Computed values

formula & space group & system & theory & mean Bader charge per atom for 2 O atoms lying 3.1 Å from the defect center [e] & Bader charge on a single O atom at 3.2 Å from the defect centre [e] & Bader charge on a single O atom at 3.5 Å from the defect centre [e] & Bader charge on a single O atom at 3.8 Å from the defect centre [e] & Bader charge on a single O atom at 4.0 Å from the defect centre [e] & Bader charge on a single O atom at 4.1 Å from the defect centre [e] \\
\hline
monoclinic hafnium(IV) oxide & P2$_1$/c, monoclinic & Ba atom occupying a Hf lattice site adjacent to a Zr atom occupying a Hf lattice site (Ba$_{Hf}$–Zr$_{Hf}$), defect charge of -2 & r²SCAN & -1.30 & -1.35 & -1.35 & -1.36 & -1.33 & -1.36 \\